Calculated properties

r²SCAN run on rhodium platinum germanide (RhPtGe₂) (Pmn2₁) finished: ε′(633 nm) = 12, imaginary part of the dielectric function at 633 nm = 20